Calculated properties

RPBE//r2SCAN+rVV10 predicts that the reaction HfCp(OMe)3 → Hf(C5H5)(OMe)2* + OMe* (HfCp(OMe)3 = (cyclopentadienyl)trimethoxohafnium) on bare (100) face of TiN (in-plane cell area 1.16 nm²) (remark: r2SCAN+rVV10 missed its lab check on barriers; crowded by its periodic images) has an activation barrier relative to the adsorbed state of 1.22 eV and a TS energy relative to separated reactants of 1.01 eV.
r2SCAN+rVV10 gives the reaction Cl* + H* → HCl(g) (recombinative desorption) at neighbouring atoms of two dimers in one row (Si-Cl and Sn-H) on Si(001)-(2×1) with no spectator adsorbates around the reaction site (in-plane supercell area 2.36 nm²) (remark: this method missed its lab check on barriers; a state with two lone dangling bonds may have a lower, spin-polarized form; the saddle may be that of another motion) a forward activation energy of 1.87 eV, a backward barrier from the adsorbed products of 0.00 eV and a ΔE‡_overall, largest rise from any state to a subsequent one, desorption step included of 1.93 eV.
RPBE//r2SCAN+rVV10 gives the etch step CH3Cl(g) → CH3 (on 1 N) + Cl (on 1 Ga) (CH3Cl breaking its C-Cl bond) on bare (10-10)-oriented GaN substrate (A_cell = 0.99 nm²) (remark: not checked against measurements) an Ea (from the adsorbed state) of 1.54 eV, a barrier height relative to the separated reactants of 1.33 eV and a reverse activation energy of 2.92 eV.
r2SCAN+rVV10 predicts that the etch step (*Si)GeF3 + HF(g) → *SiH + GeF4(g) (HF breaking the last Ge-Si back bond; once the site has reacted with 2 F2; Ge in place of the reacting Si atom) on Si(100)-(2×1), with one F on each dimer atom (1.18 nm² cell) (remark: this method missed its lab check on barriers) has an Ea from the adsorbed state of 2.07 eV, a TS energy relative to separated reactants of 1.64 eV, a backward barrier from the adsorbed product state of 2.05 eV and a max_(i<j) (Ej − Ei) along the reaction path, including desorption of 2.07 eV.
RPBE//r2SCAN+rVV10 predicts that the etch step *RhCl + *Cl → RhCl2(g) (the Rh is an adatom, and takes Cl from the terrace) on Rh(111) with its terrace covered by 1.0 Cl per nm² (0.99 nm² slab cell) (remark: not checked against measurements; a higher saddle may lie on the way; its electronic state is in doubt; r2SCAN+rVV10's magnetism here may be an artefact) has a barrier height of 0.05 eV and a backward barrier from the adsorbed product state of 0.34 eV.
r2SCAN+rVV10 predicts that the reaction C2F3O2* + H* → CHF3 + CO2* at a full inhibitor layer of CF3COOH (bound by CF3COOH + NH2* → C2O2F3* + NH3; 3.4 per nm²) on amorphous Si3N4 with 4.3 NH2 and 4.3 NH per 100 Å² of surface (in-plane cell area 1.16 nm²) (remark: this method missed its lab check on layers' densities and losses; its edge-sharing tetrahedra may be unusually reactive; one patch of a glass that a learned potential made; the slab has a lower form) has a barrier height of 2.97 eV, a ΔE_rxn to the adsorbed products of -0.32 eV, a ΔE_rxn to the separated products of 0.17 eV and a product desorption energy of 0.49 eV.
optB88-vdW//r2SCAN+rVV10 predicts that the reaction [C4H12NSi]* + Mo(C6H6)2 → [C4H12NSi]Mo(C6H6)* + C6H6 at a full inhibitor layer of bis(dimethylamino)dimethylsilane (bound by SiMe2(NMe2)2 + H* → SiC4H12N* + C2H7N; 2.1 per nm²), less one molecule per cell, on amorphous SiO2 with 4.1 OH per nm² (1.45 nm² cell) (remark: not checked against measurements; from a constrained structure, not a true saddle; one patch of a glass that a learned potential made; the reference layer relaxed to a lower form; the slab has a lower form) has an activation barrier relative to the adsorbed state of 2.58 eV.
r2SCAN+rVV10 gives the reaction O-H* + HfCp(OMe)3 → O-Hf(C5H5)(OMe)2* + MeOH (HfCp(OMe)3 = (cyclopentadienyl)trimethoxohafnium) on amorphous Ta2O5 film surface with an areal OH density of 4.7/nm² (in-plane cell area 1.27 nm²) (remark: this method missed its lab check on barriers; includes a rearrangement of the surface; one patch of a glass that a learned potential made; the slab has a lower form) an activation barrier relative to the adsorbed state of 0.63 eV.
ωB97M-V//r2SCAN+rVV10 predicts that the reaction O-H* + TaCl5 → O-TaCl4* + HCl (first ligand exchange) on hydroxylated monoclinic HfO2(001) with 7.6 bridging OH/nm² (in-plane supercell area 1.06 nm²) (remark: r2SCAN+rVV10 missed its lab check on barriers; a lower path may exist) has an Ea from the adsorbed state of 0.85 eV, a transition state energy with respect to the isolated reactants of -1.72 eV and a ΔE‡_overall, largest rise from any state to a subsequent one, desorption step included of 0.85 eV.
r2SCAN+rVV10 predicts that the reaction Mo(C6H6)2 → Mo(C6H6)* + C6H6 on AlN(0001), with NH2 on three in four of the top Al atoms and NH3 on the rest (1.00 nm² cell) (remark: this method missed its lab check on barriers; a lower path may exist; from a constrained structure, not a true saddle; the polar slab has an unscreened field) has an activation barrier relative to the adsorbed state of 2.27 eV.
rev-vdW-DF2//r2SCAN+rVV10 gives the reaction Cl* + H* → HCl(g) (recombinative desorption) at an adatom and the nearest rest atom (Ge-Cl and Ge-H) on otherwise clean Ge(111)-2×2 with adatoms (in-plane supercell area 1.66 nm²) (remark: r2SCAN+rVV10 missed its lab check on barriers) a forward activation energy of 1.01 eV, a backward barrier from the adsorbed products of 0.14 eV and a ΔE‡_overall, largest rise from any state to a subsequent one, desorption step included of 1.14 eV.
r2SCAN+rVV10 gives the reaction MoCl5 → MoCl4* + Cl* on disordered RuO2 layer on Ru(0001), with 3.8 OH per nm² (a model of ruthenium's native oxide) (1.57 nm² cell) (remark: this method missed its lab check on barriers; a lower path may exist; includes a change of the surface's moments; includes a rearrangement of the surface; one patch of a glass that a learned potential made; other bonds change too) an activation barrier relative to the adsorbed state of 0.44 eV.
r2SCAN+rVV10 gives the ligand transfer F* + SiCl2(CH3)2 → Cl* + SiFCl(CH3)2, which hands Cl to a top Zn atom (originally bonded to 4 F and 1 O) on fluorinated wurtzite ZnO(10-10), with 11.9 F per nm² (1.34 nm² cell) (remark: this method missed its lab check on barriers; a higher saddle may lie on the way; the surface is metastable, as it has a lower form) an Ea from the adsorbed state of 0.60 eV, a TS energy relative to separated reactants of -0.08 eV, a backward barrier from the adsorbed product state of 1.41 eV and a max_(i<j) (Ej − Ei) along the reaction path, including desorption of 0.60 eV.
r2SCAN+rVV10 predicts that the reaction PH3(g) + Cl* → PH2* + HCl(g) (exchange with a surface group; the two bonds swap partners) at a surface Ge atom next to Ge on Cl-passivated Si(001)-(2×1) (in-plane supercell area 2.36 nm²) (remark: not checked against measurements) has an Ea from the adsorbed state of 0.66 eV, a transition state energy with respect to the isolated reactants of 0.53 eV and a reverse barrier from an intermediate of 0.26 eV.
optB88-vdW//r2SCAN+rVV10 predicts that the reaction [C2H3O2]* + MoOCl4 → Cl* + [C2H3O2]MoOCl3* at a full inhibitor layer of acetic acid (bound by AcOH → C2H3O2* + ½ H2; 7.4 per nm²) on pristine W(110) (in-plane cell area 1.48 nm²) (remark: not checked against measurements; from a constrained structure, not a true saddle; its electronic state is in doubt; the adsorbed precursor is ionized, so this holds only at about one per cell) has an activation barrier relative to the adsorbed state of 4.35 eV.
HSE06-D3(BJ)//r2SCAN+rVV10 predicts that the etch step CCl4(g) → CCl3 (near the surface, with no covalent bond to it) + Cl (on 3 Mo) (CCl4 breaking its C-Cl bond) on monolayer MoS2, with one top S in 16 missing (1.40 nm² slab cell) (remark: not checked against measurements; the path was followed in a higher electronic state) has an Ea from the adsorbed state of 0.48 eV, a TS energy relative to separated reactants of -0.10 eV, a reverse activation energy of 1.12 eV and an overall energy barrier (largest energy rise from any state to any later state) of 0.48 eV.